Task: estimate the r2SCAN meta-GGA result for Ir1 Ni1 Si2 (010) in Pmc2_1 (17.9 Å film).
Answer: work function 4.68 eV

Task: estimate the DFT-LDA result for Ga1 Mn1 Sn1 (100) in P4/nmm (6.1 Å film).
Answer: work function 4.77 eV

Q: What does DFT-LDA give for the (10-10) surface of tungsten mononitride (WN) in P6_3mc (7.5 Å film)?
A: The work function is 4.65 eV.
In experiments on WN (phase not stated), the work function is 5 eV.

Task: estimate the DFT (PBE) result for pyrite-type nickel disulphide (001) (5.5 Å film).
Answer: work function 5.09 eV

Task: estimate the DFT (PBEsol) result for a thin film exposing the (110) face of tungsten silicide (WSi2) (about 9 Å thick, with Mo for the outermost W).
Answer: work function 4.34 eV

Task: estimate the DFT (PBE) result for orthorhombic PdSn (001) (6.3 Å film).
Answer: work function 4.23 eV

Task: estimate the DFT (PBE) result for ordered Mg0.6Zn0.4O (100) in C2/m (13.1 Å film).
Answer: work function 5.11 eV

Q: What does DFT (PBE) give for a thin film exposing the (010) face of Si2 Ta1 Ti1 (about 10 Å thick (on the ordered crystal's own axes), with Hf for the outermost Ta)?
A: The work function is 3.80 eV.

Task: estimate the DFT (PBE) result for ordered Hf0.5Ti0.5Ge (010) in Amm2 (7.6 Å film).
Answer: work function 3.87 eV

Q: What does DFT (PBEsol) give for Mo1 Si6 W2 (001) in C222 (13.2 Å film)?
A: The work function is 4.33 eV.

Q: What does r2SCAN meta-GGA give for Ag1 Cu2 Pt1 (110) in Pmm2 (6.6 Å film) (remark: doubtful)?
A: The work function is 4.84 eV.

Q: What does DFT-LDA give for the (010) surface of FeNiB2 in Amm2 (8.4 Å film)?
A: The work function is 5.15 eV.

Q: What does DFT-LDA give for a thin film exposing the (110) face of wolfram (W) (about 9 Å thick, with In for the outermost W)?
A: The work function is 4.21 eV.

Q: What does AM05 give for Mo1 Nb1 (100) in Cmmm (8.0 Å film)?
A: The work function is 3.20 eV.

Q: What does DFT-LDA give for the (001) surface of tetragonal LaC2 in I4/mmm (16.3 Å film)?
A: The work function is 4.33 eV.

Q: What does DFT (PBEsol) give for a neutral vacant Te site (Va_Te) (next to 5 Bi and 1 Sb) in a sheet of Bi3 Sb1 Se3 Te3 (20-atom cell) (remark: doubtful)?
A: The work function is 4.91 eV.